First-principles data

| Compound | Space group | Functional | Cohesive energy E_coh from diffusion quantum Monte Carlo [eV atom⁻¹] | measured |
|---|---|---|---|---|
| α-quartz SiO₂ | P3₂21 | diffusion Monte Carlo on cohesion (with LDA's fixed nodes) | 6.51 | cohesive energy 6.41 eV per atom (α-quartz) |
| Ba₃Si₆O₉N₄ | P3 | diffusion Monte Carlo on cohesion (with LDA's fixed nodes) | 6.24 | - |